Calculated properties

compound & symmetry & system & functional & density of states within about 0.4 eV of the Fermi level [states/eV per atom] \\
\hline
tetragonal CaMgSn₆ & P4/mmm, tetragonal & neutral Ca on the Mg site (CaMg), 32-atom simulation cell & HSEsol & 0.379 \\